{"formula": "amorphous SiO2", "case": "reaction Si-O + HBr → Si-Br + H-O of one molecule with one Si-O bond, at one 1.62 Å bond picked for a low product, with the attacked Si bonded to 4 O, and the leaving O to 2 Si at an angle of 143° to the bond", "xc": "r2SCAN+rVV10", "remark": "barely checked against measurements; a learned potential made the glass; probably about 0.2 eV too low, to judge by coupled cluster on molecules", "energy of the activated complex relative to the free gas and the bare glass [eV]": 1.10, "Ea (from the molecule's lowest state next to the bond) [eV]": 1.44}